Computed values

## OH/H-terminated Si0.5Ge0.5(100) (OH on dimer Si, H on dimer Ge, on alternate sides of the row), etch step (*Ge)(*GeH)(*Si)Si(OH) + HF(g) + HF(g) → (*Ge)(*GeH)(*Si)SiF + HF(g) + H2O(g) (HF replacing OH, with a second HF as the proton's relay), bonded neighbors of one Si in the initial state: O (1.66 Å), Si (2.37 Å), Ge (2.39 Å), Ge (2.46 Å), lateral cell area 1.22 nm²
ωB97M-V//r2SCAN+rVV10 with a CCSD(T) cluster correction results
remark: r2SCAN+rVV10 missed its lab check on barriers; one random arrangement of the alloy
reaction barrier with respect to the adsorbed reactant: 0.89 eV
relative energy of the transition state, with the separated reactants as zero: -0.10 eV
reverse activation energy from the adsorbed products: 1.07 eV
overall barrier including desorption (largest rise from any state to a later one): 0.89 eV

## clean GaN(10-10), reaction AlCl3(g) → AlCl2* + Cl* (dissociative adsorption; AlCl2 goes to the N atom and Cl to the Ga atom) at two top atoms that face each other across a trough (bare Ga and bare N), 1.32 nm² cell
r2SCAN+rVV10 results
remark: this method missed its lab check on barriers
activation energy with respect to the adsorbed reactant: 0.26 eV
ΔE‡ measured from the infinitely separated reactants: -3.17 eV
backward barrier from an intermediate: 0.15 eV

## a-WO3, reaction W-O + H2O → W-OH + H-O of one molecule with one W-O bond, for one representative 1.83 Å W–O bond, attacked W coordinated by 6 O, leaving O by 2 W, W–O–W angle 112°
rev-vdW-DF2 on r2SCAN+rVV10 geometries results
remark: barely checked against measurements; a learned potential made the glass; other bonds change too; its cells are open ones, with large voids; probably about 0.2 eV too low, to judge by coupled cluster on molecules; the search is unsure in glasses with a metal; includes the molecule's move from another atom, where it may react more easily; the attacked bond doesn't fully break
activation barrier ΔE‡ referenced to the molecule's most stable precursor state at the bond: 1.63 eV

## a-GeSe2, reaction Se-Se + CH3OH → Se-OCH3 + H-Se of one molecule with one Se-Se bond, at the bond with the lowest-energy activated complex found
r2SCAN on r2SCAN+rVV10 geometries results
remark: barely checked against measurements; a learned potential made the glass; probably about 0.2 eV too low, to judge by coupled cluster on molecules; a higher saddle may lie on the way
activation barrier ΔE‡ referenced to the molecule's most stable precursor state at the bond: 1.70 eV

## HfF4(100), ligand transfer F* + AlCl3 → Cl* + AlFCl2, which hands Cl to a top Hf atom (originally bonded to 6 F), 1.52 nm² cell
RPBE//r2SCAN+rVV10 results
remark: r2SCAN+rVV10 missed its lab check on barriers
reaction barrier with respect to the adsorbed reactant: 0.34 eV
relative energy of the transition state, with the separated reactants as zero: -0.05 eV
reverse activation energy from the adsorbed products: 0.20 eV

## α-cristobalite SiO2(101) with 4.9 single silanols per nm², etch step (*NH)2(*O)SiF + HF(g) + NH3(g) → (*NH)(*O)SiF2···*NH2 + NH3(g) (HF adding across the Si-N back bond, with NH3 as the proton's relay; NH in place of two of the site's O neighbours), 1.63 nm² cell
ωB97M-V//r2SCAN+rVV10 results
remark: r2SCAN+rVV10 missed its lab check on barriers; a higher saddle may lie on the way; the saddle covers only a later part of the step
reaction barrier with respect to the adsorbed reactant: 0.57 eV
relative energy of the transition state, with the separated reactants as zero: -0.72 eV
overall barrier including desorption (largest rise from any state to a later one): 0.80 eV

## H-terminated Ge(111) (one H per surface Ge atom), etch step (*Ge)GeHCl2 → *GeH + GeCl2(g) (GeCl2 leaving), in-plane cell area of 1.25 nm²
HSE06-D3(BJ)//r2SCAN+rVV10 with a ωB97M-V cluster correction results
remark: r2SCAN+rVV10 missed its lab check on barriers
kinetic barrier: 1.79 eV

## β-Si3N4(0001) (NH2: 6.0 nm⁻², NH: 6.0 nm⁻²), etch step (*N)2(*NH)SiH + H2O(g) → (*N)2SiH(OH)···*NH2 (H2O adding across the Si-N back bond (to *NH)), in-plane cell area of 1.50 nm²
rev-vdW-DF2//r2SCAN+rVV10 results
remark: r2SCAN+rVV10 missed its lab check on barriers
reaction barrier measured from the adsorbed initial state: 1.64 eV

## amorphous SiBCN with 8% H (modelled as Si28B24N54C8H10), reaction B-C + CH3OH → B-OCH3 + H-C of one molecule with one B-C bond, mean over 3 typical bonds
rev-vdW-DF2 on r2SCAN+rVV10 geometries results
remark: barely checked against measurements; the glass is a bond-switching model; this glass's gap and easiest reactions may be those of defects; probably about 0.2 eV too low, to judge by coupled cluster on molecules; many such bonds gave no path; at some sites it includes the molecule's move from another atom, where it may react more easily
activation barrier ΔE‡ referenced to the molecule's most stable precursor state at the bond: 2.70 eV

## a-Al2SiO5, reaction Al-O + NH3 → Al-NH2 + H-O of one molecule with one Al-O bond, at one Al–O–Al bridge of 169° chosen for a low-energy transition state and product, scissile bond 1.72 Å, 4 O around the attacked Al, 2 Al around the leaving O
PBE0-D3(BJ) on r2SCAN+rVV10 geometries results
remark: barely checked against measurements; a learned potential made the glass; other bonds change too; probably about 0.2 eV too low, to judge by coupled cluster on molecules; the search is unsure in glasses with a metal; includes the molecule's move from another atom, where it may react more easily; the attacked bond doesn't fully break
activation barrier ΔE‡ referenced to the molecule's most stable precursor state at the bond: 1.36 eV

## H-terminated InN(0001) apart from the reaction site, reaction NH3(g) + C2H5* → NH2* + C2H6(g) (exchange with a surface group; the molecule's H atom bonds to the surface group's C atom, and the rest of the molecule stays on the surface) at a surface In atom, H adatoms at 0.75 per surface atom, one of them on an adjacent In, 1.30 nm² cell
rev-vdW-DF2//r2SCAN+rVV10 results
remark: not checked against measurements
activation energy with respect to the adsorbed reactant: 1.38 eV
ΔE‡ measured from the infinitely separated reactants: -0.01 eV
reverse activation energy from the adsorbed products: 0.51 eV

## Si(100)-(2×1), with one H on each dimer atom, reaction Si-H* + SiH3Me → Si-SiH2Me* + H2 (ligand exchange on a hydrogen-ended surface), 1.18 nm² cell
HSE06-D3(BJ)//r2SCAN+rVV10 with a CCSD(T) cluster correction results
remark: not checked against measurements; a lower path may exist
ΔE‡ relative to the adsorbed reactants: 2.77 eV
energy of the activated complex with the isolated reactants taken as zero: 2.46 eV
overall energy barrier including desorption (largest rise from any state to a subsequent one): 2.77 eV

## fluorinated (-111)-oriented slab of monoclinic ZrO2 with 18.0 × 10¹⁴ fluorine atoms per cm², ligand transfer F* + SnCl4 → Cl* + SnFCl3, which hands Cl to a top Zr atom (originally bonded to 5 F and 3 O), cell area 1.33 nm²
rev-vdW-DF2//r2SCAN+rVV10 results
remark: r2SCAN+rVV10 missed its lab check on barriers; a higher saddle may lie on the way; the saddle may be that of another motion; the starting site has a lower form; the surface is metastable, as it has a lower form
reaction barrier with respect to the adsorbed reactant: 0.79 eV
relative energy of the transition state, with the separated reactants as zero: 0.39 eV
reverse activation energy from the adsorbed products: 0.05 eV

## adsorbate-free rutile SnO2(110), etch step *SnF + HF(g) → *SnF-F + H (on 1 O) (HF splitting its H-F bond; once the site has reacted with 1 HF), in-plane cell area of 1.29 nm²
r2SCAN+rVV10 results
remark: not checked against measurements; a barrierless path may exist; a higher saddle may lie on the way; sensitive to the slab's thickness
reaction barrier measured from the adsorbed initial state: 0.85 eV
transition-state energy minus the sum of the isolated reactant energies: -0.35 eV
activation energy of the reverse reaction: 0.20 eV

## bare Cu(111) surface, reaction Br* + H* → HBr (ligand's removal by adsorbed hydrogen; following HBr → Br* + H*), surface supercell of 0.88 nm²
rev-vdW-DF2//r2SCAN+rVV10 results
remark: not checked against measurements; no saddle was found
forward reaction barrier, E_a,fwd: 1.55 eV

## bare InP(111)A-(2×2), reaction AsH3(g) → AsH2* + H* (dissociative adsorption; AsH2 goes to the In atom and H to the P atom) at two bonded surface atoms (bare In and bare P), surface supercell of 1.80 nm²
RPBE//r2SCAN+rVV10 results
remark: r2SCAN+rVV10 missed its lab check on barriers
activation energy with respect to the adsorbed reactant: 0.91 eV
ΔE‡ measured from the infinitely separated reactants: 0.93 eV
reverse reaction barrier: 1.38 eV